Computed values

* 2×1-reconstructed clean Si(001), reaction PH3(g) → PH2* + H* (dissociative adsorption) at neighbouring atoms of two dimers in one row (bare Ge and bare Ge), 2.36 nm² cell: r2SCAN+rVV10 (remark: this method missed its lab check on barriers; a state with two lone dangling bonds may have a lower, spin-polarized form) relative energy of the transition state (zero = separated reactants) -0.44 eV, barrier for the reverse reaction 1.09 eV
* densified amorphous SiO2, reaction Si-O + HCl → Si-Cl + H-O of one molecule with one Si-O bond, lowest found in a search over such bonds: rev-vdW-DF2 on r2SCAN+rVV10 geometries (remark: barely checked against measurements; the glass is a bond-switching model; probably about 0.2 eV too low, to judge by coupled cluster on molecules; a higher saddle may lie on the way) TS energy (relative to the isolated molecule and bare glass) 0.74 eV
* mono-H-terminated Si(111), one H per top-layer Si, etch step (*Si)SiI3 + I(g) → *Si• + SiI4(g) (I• breaking the last Si-Si back bond; once the site has reacted with 2 HI), 1.15 nm² cell: r2SCAN+rVV10 (remark: this method missed its lab check on barriers; its electronic state is in doubt; other bonds change too; semilocal DFT tends to lower or remove radicals' barriers; the path was followed in a higher electronic state; without the halogen atom's spin-orbit coupling) apparent activation barrier relative to the separated reactants 0.56 eV
* a-GeSe, reaction Ge-Ge + H2O → Ge-OH + H-Ge of one molecule with one Ge-Ge bond, mean over 3 typical bonds: rev-vdW-DF2 on r2SCAN+rVV10 geometries (remark: barely checked against measurements; a learned potential made the glass; probably about 0.2 eV too low, to judge by coupled cluster on molecules; many such bonds gave no path; at some sites the attacked bond doesn't fully break; at some sites it includes a lasting rearrangement of the glass) TS energy (relative to the isolated molecule and bare glass) 1.72 eV
* amorphous Si:H at 10 at.% H concentration (cell composition H₁₂Si₁₀₈), reaction Si-H + HBr → Si-Br + H2 of one molecule with one Si-H bond, at one 1.5 Å bond picked as typical, with the attacked Si bonded to H at 1.50, Si at 2.33, Si at 2.35 and Si at 2.48 Å, and the leaving H to 1 Si: r2SCAN+rVV10 (remark: barely checked against measurements; a learned potential made the glass; some cells of the glass have a lower form; probably about 0.2 eV too low, to judge by coupled cluster on molecules) TS energy (relative to the isolated molecule and bare glass) 1.19 eV